Computed values

At the r²SCAN on HSE06 geometries level, a Zr interstitial defect (Zr_i) in Si (charge 0, spin 1, about C3v symmetry, nucleus: Si with 4 Si at 2.34 to 2.47 Å and 1 Zr at 2.78 Å, 2.78 Å from the atom with the most spin, mean of 3 alike) (remark: the ground state is unsure; not fully relaxed) shows a net spin on the atom (in its Voronoi cell) of 0.124 electrons.